Simulation summary

r2SCAN+rVV10//rev-vdW-DF2 gives the surface reaction Mo(NH2)F4(ads) + H(ads) → Mo(NH2)F3(ads) + HF(ads) on Mo/N-terminated β-Mo2N(001) (remark: the same calculation in rev-vdW-DF2 missed its lab check; may include the slab's own magnetism; the barrier may be too low, as DFT didn't follow the whole path) an E_a relative to separately adsorbed reactants of 2.30 eV.
optB88-vdW//rev-vdW-DF2 gives the reaction cyclo[C(CHCH2)CHCHCHCHCH]* + O* → cyclo[C(CHCH)CHCHCHCHCH]* + OH* on Ru(0001) (remark: the same calculation in rev-vdW-DF2 missed its lab check) an E_a relative to separately adsorbed reactants of 1.58 eV.
optB88-vdW//rev-vdW-DF2 gives the reaction CHCHCHO* + O* → CCHCHO* + OH* on Cu(111) (remark: the same calculation in rev-vdW-DF2 missed its lab check) an E_a relative to separately adsorbed reactants of 1.00 eV.
RPBE//rev-vdW-DF2 gives the reaction Rh(CH2CHCH2)2* + O* → Rh(CH2CHCH2)(CH2CHCH)* + OH* on Rh(111) an E_a relative to separately adsorbed reactants of 1.52 eV.
RPBE//rev-vdW-DF2 predicts that the Mo(CH2CHCH2)4* + H* → Mo(CH2CHCH2)3* + CH3CHCH2* step on the (110) surface of Mo (remark: a lower path, on which other bonds change too, may exist; only an estimate, as no saddle converged; further bonds break past the saddle) has an E_a relative to separately adsorbed reactants of 1.36 eV.
optB88-vdW//rev-vdW-DF2 gives adsorbed Ta(CH3)F4 + adsorbed H → adsorbed TaF4 + adsorbed CH4 on Al-terminated Al3Ta(110) (remark: the same calculation in rev-vdW-DF2 missed its lab check; a lower minimum lies just before the saddle) an E_a relative to separately adsorbed reactants of 0.54 eV.
r2SCAN+rVV10//rev-vdW-DF2 predicts that the CH3C(O)CHCHCHCH* + O* → CH2C(O)CHCHCHCH* + OH* step on the (211) surface of Ir (remark: the same calculation in rev-vdW-DF2 missed its lab check; the barrier may be too low, as DFT didn't follow the whole path) has an E_a relative to separately adsorbed reactants of 1.19 eV.
optB88-vdW//rev-vdW-DF2 gives NiCl2* + SiI3* -> NiCl* + SiClI3* on Si-terminated NiSi2 (111) (remark: the same calculation in rev-vdW-DF2 missed its lab check; only an estimate, as no saddle converged; the top lies below the separated reactants or products) an E_a relative to separately adsorbed reactants of 0.24 eV.
rev-vdW-DF2 gives the reaction H2O* + Cl* → HCl* + OH* on the Al/Ni-terminated NiAl(110) surface (remark: this method missed its lab check; a lower minimum lies just before the saddle) an E_a relative to separately adsorbed reactants of 0.80 eV.
r2SCAN+rVV10//rev-vdW-DF2 gives the reaction Ni(tmeda)* + O* → Ni(CH3N(CH3)CH2CHN(CH3)CH3)* + OH* on Ni(111) (tmeda: tetramethylethylenediamine) (remark: the same calculation in rev-vdW-DF2 missed its lab check; a lower minimum lies just before the saddle) an E_a relative to separately adsorbed reactants of 1.44 eV.
rev-vdW-DF2 predicts that MoBr4* + SiCl3* -> MoBr3* + SiBrCl3* on Si-terminated Mo3Si (110) (remark: this method missed its lab check) has an E_a relative to separately adsorbed reactants of 0.91 eV.
r2SCAN+rVV10//rev-vdW-DF2 predicts that the reaction Ti(N(CH3)2)2Cl2* + SiCl3* → Ti(N(CH3)2)2Cl* + SiCl4* on Si-terminated C54-TiSi2(111) (remark: the same calculation in rev-vdW-DF2 missed its lab check; further bonds break past the saddle) has an E_a relative to separately adsorbed reactants of 1.71 eV.